Within r2SCAN+rVV10, WNi3P5 in C2/m is found to have a density of 6.96 g/cm³, an energy above competing phases of 136 meV/atom, a cohesive energy of 4.90 eV/atom and a states at Fermi level of 0.51 per eV per atom.
Within r2SCAN+rVV10, PtTe4Ti2 in P3 is found to have a volume of 28 Å³/atom.